Sc2Ni3 in Cmce by r²SCAN → shear modulus 37 GPa, Young's modulus 100 GPa